MgO₆Sn₅ (P4mm), +1.2% (001) biaxial strain
functional: revPBE+D3
direction-averaged hole mass m_h (harmonic mean): 1.584 m₀

CGe₃Si₃Sn (Cm)
functional: GGA-PBE
remark: doubtful: the gap is so narrow that the bands may be inverted
direction-averaged hole mass m_h (harmonic mean): 0.175 m₀

AlAs₄In₄P (Cm), -2% (010) biaxial strain
functional: r²SCAN
direction-averaged hole mass m_h (harmonic mean): 0.138 m₀
elastic strain energy: 8.543 meV/atom
average in-plane normal stress (+ tensile, − compressive): -2.588 GPa

AlGa₄P₅ (R3m)
functional: DFT-LDA
direction-averaged hole mass m_h (harmonic mean): 0.231 m₀